Computed values

Ta(CH3)3Cl2* + Al(CH3)3* → Al(CH3)3Cl* + Ta(CH3)3Cl* on Al3Ta(110) (Al termination)
functional: harmonic transition-state theory on rev-vdW-DF2
remark: this method missed its lab check on barriers; DFT didn't follow the whole path
log10(k_rev/s⁻¹) at 300 °C, per site at unit coverages: -2.7

SiMeCl3 adsorbed on bare C54-TiSi2(001), molecular adsorption, coverage 0.64 nm⁻²
functional: r²SCAN+rVV10
remark: the thin slab distorts; the surface is metastable, as it has a lower form; at best metastable, as a reacted form is lower in r2SCAN+rVV10
surface distortion energy: 0.06 eV
E_def(adsorbate): 0.08 eV
adsorbate-surface interaction energy relative to the deformed fragments: -0.96 eV
nonlocal dispersion contribution to the adsorption energy: -0.41 eV

a-GaZnO (Ga:Zn = 1:5), O atom (of a hydroxyl; neighbours Zn at 1.98 Å (which has 4 O), Zn at 2.02 Å (4 O), Zn at 2.06 Å (4 O); H at 0.970 Å; 0.97 Å from the defect) at interstitial H (charge -1; as a hydroxyl; nearest metals Zn at 2.5 Å, Zn at 2.5 Å, Zn at 2.6 Å, Zn at 2.6 Å and Zn at 3.1 Å)
functional: r2SCAN
remark: such values missed their lab check; a learned potential made the glass; metals trap two of the electrons, and in HSE06 such forms are almost never as stable as charge +1; includes a lasting rearrangement of the glass
oxygen-17 quadrupolar coupling C_Q: -6.81 MHz
ηQ: 0.29

amorphous multicomponent oxide with In, Ga and Zn cations in a mole ratio of 3:1:1, O atom (bonded to 3 In and 1 Ga; 3.48 Å from the defect) at an O vacancy holding one H (charge -1; as H on metal; the missing O was bonded to 3 In and 1 Ga; nearest metals Ga at 1.4 Å, In at 2.0 Å, In at 2.5 Å, In at 3.6 Å and Ga at 3.9 Å)
functional: r2SCAN
remark: such values missed their lab check; a learned potential made the glass; metals trap two of the electrons, and in HSE06 such forms are almost never as stable as charge +1
oxygen-17 quadrupolar coupling C_Q: 1.99 MHz
ηQ: 0.62

wurtzite GaN with Be on 8.33% of the cation sites and O on 8.33% of the anion sites, stress-free, one quasi-random Ga44Be4N44O4 cell
functional: r²SCAN+rVV10
remark: not checked against measurements
kt²: 2.3 %

low-density a-InGaZnO4 (ρ = 4.75 g/cm³), O atom (bonded to 2 Ga and 2 Zn; 3.71 Å from the defect) at interstitial H (charge -1; as a hydroxyl; nearest metals Ga at 2.4 Å, In at 2.5 Å, In at 2.6 Å, In at 2.8 Å and Ga at 3.0 Å)
functional: HSE06 on r²SCAN geometries
remark: such values missed their lab check; a learned potential made the glass; it may ionize in a larger cell; metals trap two of the electrons, and in HSE06 such forms are almost never as stable as charge +1
oxygen-17 quadrupolar coupling C_Q: -3.01 MHz

bare monoclinic HfO2(-111), C atom (bonded to 2 H, C and Zn) of intact adsorbed ZnEt2, coverage 0.76 per nm²
functional: HSE06 ΔSCF on r²SCAN+rVV10 geometries
remark: not checked against measurements
core-level C 1s binding-energy shift (relative to C bonded to 2 H, C and Zn in gaseous ZnEt2): -0.61 eV

SiMe3Cl adsorbed on hydroxylated wurtzite ZnO(0001), with 5.6 bridging OH per nm², molecular adsorption, coverage 0.92 nm⁻²
functional: r²SCAN+rVV10
remark: the slab has an unscreened polarization field; at best metastable, as a reacted form is lower in r2SCAN+rVV10
surface distortion energy: 0.01 eV
E_def(adsorbate): 0.01 eV
adsorbate-surface interaction energy relative to the deformed fragments: -0.66 eV
nonlocal dispersion contribution to the adsorption energy: -0.36 eV

Si(OSiH3)2(OH)-Cl + OH⁻ (aqueous Si–Cl cleavage, cluster model of residual Cl in SiO2), extra explicit H2O: 3, etchant: 1 mol/L, pathway: direct, no adduct
functional: ωB97M-V/SMD//B3LYP-D4
remark: this method missed its lab check
Gibbs free energy of activation ΔG‡ at 25 °C for the greatest climb from the reactants or any previously reached minimum: 46.0 kJ mol⁻¹
log10 of the Eyring rate constant per bond (s⁻¹) at 25 °C and 1 M etchant: 4.7

Al (Fm-3m, No. 225), substitutional Sb (Al site) at the 1/2⟨110⟩ dislocation of edge character, b = 1/2⟨110⟩, ξ ∥ ⟨112⟩, (111) glide plane, defect repeated periodically every 9.8 Å along the line
functional: PBEsol
nearest-neighbor distance of Sb at the dislocation core: 2.85 angstrom
Loewdin partial charge of the antimony atom at the dislocation core: 0.28 e
distance r from the core center, most stable site: 1.7 angstrom
percentage excess in Voronoi volume at its preferred site in the pristine core: 7.5 %

gas-phase ligand exchange Nb((CH3)3CN)(N(CH3)2)3 + BH3 → NbH((CH3)3CN)(N(CH3)2)2 + BH2N(CH3)2
functional: ωB97M-V//ωB97X-D3(BJ)
remark: not checked against measurements
enthalpy of the singlet transition state for step 2 of 2 relative to the separated reactants at 298 K: -89.6 kJ mol⁻¹

amorphous SiO2 with 4.1 OH per nm², band of the bend of OH bonded to Si (the 2nd highest in wavenumber of 3 such; one mode per cell) at the reacting site after the step O-H* + SiMe2(NMe2)2 → O-SiMe(NMe2)2* + CH4, 1.5 nm² cell
functional: r²SCAN+rVV10
remark: one small patch, and a learned potential made the glass; the product may have lower forms
proportion of the band due to the named motion: 70 %

a-InZnO (In:Zn = 1:2), H atom (neighbours Zn at 1.64 Å (which has 3 O), Zn at 1.73 Å (3 O); nearest O at 2.65 and 2.77 Å) at an O vacancy holding one H (charge 0; as H on metal; the missing O was bonded to 1 In and 3 Zn; nearest metals Zn at 2.0 Å, Zn at 2.2 Å, Zn at 2.3 Å, In at 2.4 Å and Zn at 2.7 Å)
functional: r2SCAN
remark: a learned potential made the glass; it may ionize in a larger cell; this form is never the stable one in HSE06
s-orbital spin population in the atom's PAW sphere: 0.008 electrons

Ni1 Si1 (Pnma, No. 62), nickel atoms randomly occupying silicon lattice sites, 6.2 defects per 100 lattice sites, i.e. 12% of the Si sublattice
functional: PBEsol
remark: many defects may have changed form on relaxing; a cell changed shape, which a film might not allow; not fully relaxed
DOS at EF: 0.38 states/(eV atom)

gaseous AgF2, name: silver difluoride
functional: CCSD(T)//ωB97X-D3(BJ)
remark: not checked against measurements; a ground state's spin is unsure
first adiabatic ionization energy: 12.50 eV

(0001)-oriented β-Si3N4 with 6.0 NH2 and 6.0 NH surface species per nm², band of the rock of CH3 bonded to C (the higher in wavenumber of 2 such; 2 modes per cell) at the reacting site after the step N-H* + Hf(MeCp)2Me(OMe) → N-Hf(MeCp)2(OMe)* + CH4, supercell cross-section 1.5 nm²
functional: r²SCAN+rVV10
remark: the product may have lower forms
proportion of the band due to the named motion: 77 %